DFT results

N on As's site next to S on As's site in zinc-blende GaAs [F-43m] (charge +1, atom: Ga with 1 N at 2.03 Å, 2 As at 2.48 Å and 1 S at 2.62 Å, 2.0 Å from the defect) was studied in r2SCAN, where its Bader charge of Ga (ground state) equals 0.95 e and its change in the Bader charge of Ga (from the perfect crystal) equals 0.28 e.